Ti3Co7 intermetallic (C2/m), 10 GPa / DFT-r2SCAN / N(E) within ~0.2 eV of EF: 0.837 states/eV per atom
Cu3Sn intermetallic (I4/mmm) / mBEEF / N(E) within ~0.2 eV of EF: 0.229 states/eV per atom / Fermi velocity averaged over the Fermi surface: 10.40 10⁵ m/s
Al2AsGa2N3 (P3m1) / PBEsol+D3(BJ) / N(E) within ~0.2 eV of EF: 0.117 states/eV per atom
V7Si (I4/mmm) / DFT (LDA) / N(E) within ~0.2 eV of EF: 1.335 states/eV per atom
yttrium bismuth oxide (Y2BiO2) (I4/mmm) / PBEsol+SOC / N(E) within ~0.2 eV of EF: 0.132 states/eV per atom
Fe5CoRh2 intermetallic (I4/mmm), -1.5% equibiaxial strain in (001) / HISS / N(E) within ~0.2 eV of EF: 0.161 states/eV per atom / electron spin polarization in an energy window around EF: 2.02 % / highest spin moment of any atom: 3.389 μ_B
ZrV2C2 (Immm) / DFT (LDA) / N(E) within ~0.2 eV of EF: 0.384 states/eV per atom
barium scandium tin oxide (BaSc2SnO6) (P4/mmm), at the lattice parameters of BaAl2SnO6 / optB88-vdW / N(E) within ~0.2 eV of EF: 0.404 states/eV per atom
rhenium tungsten sulfide (ReW2S6) (Cm) / r2SCAN+D3(BJ) / N(E) within ~0.2 eV of EF: 0.503 states/eV per atom
Au7Ni2 intermetallic (P-31m) / DFT (LDA) / N(E) within ~0.2 eV of EF: 0.622 states/eV per atom
V7Rh (I4/mmm), -2% biaxial strain in the (001) plane / rMS-RPBEl (remark: doubtful: the average over energy may be far from the value at the Fermi level itself, and can even change the other way) / N(E) within ~0.2 eV of EF: 0.872 states/eV per atom
AgF2 (Immm), +3% biaxial strain in the (010) plane / vdW-DF-cx / N(E) within ~0.2 eV of EF: 0.930 states/eV per atom / Fermi velocity averaged over the Fermi surface: 1.553 10⁵ m/s / avg. in-plane stress (+ = tension): 2.985 GPa
FeCo2Ni intermetallic (I-4m2), (001)-plane biaxial strain: +1.6%, cell clamped out of plane / HISS (remark: doubtful: the cells may be in different spin or electronic states, so their differences needn't come from the stated change) / N(E) within ~0.2 eV of EF: 0.278 states/eV per atom / electron spin polarization in an energy window around EF: -29.69 % / highest spin moment of any atom: 3.453 μ_B
RePd5 intermetallic (Cmmm), +2.4% equibiaxial strain in (001) / optPBE-vdW / N(E) within ~0.2 eV of EF: 1.003 states/eV per atom / energy difference ΔE with respect to the unstrained lattice: 12.54 meV/atom / avg. in-plane stress (+ = tension): 5.132 GPa
chromium iron sulfide (CrFe3S4) (P-43m) / OFR2 (remark: doubtful) / N(E) within ~0.2 eV of EF: 0.830 states/eV per atom / electron spin polarization in an energy window around EF: -90.84 % / highest spin moment of any atom: 2.839 μ_B
Ir2CuAl4 intermetallic (R-3m), (0001)-plane biaxial strain: +1.5%, cell clamped out of plane / DFT-r2SCAN / N(E) within ~0.2 eV of EF: 0.234 states/eV per atom / energy difference ΔE with respect to the unstrained lattice: 8.667 meV/atom / avg. in-plane stress (+ = tension): 6.176 GPa